Simulation summary

## hydroxylated m-HfO2(-111) slab with 2.3 singly coordinated and 2.3 bridge-bonded OH groups per nm² of surface, surface Hf atom (bonded to 6 O, and to Cl of the adsorbate; 1.5 Å below the adsorbate-free surface's top heavy atom) beside intact adsorbed SiCl2, surface coverage 0.76 nm⁻²
PBEsol ΔSCF on r2SCAN+rVV10 geometries results
remark: its lab check passed, but had no case like this; at best metastable, as a reacted form is lower; less sure, as electrons probably drifted into a level that the hole pulls down; less sure for a transition metal in a compound
Hf 4f7/2 binding energy shift relative to the substrate peak: 0.20 eV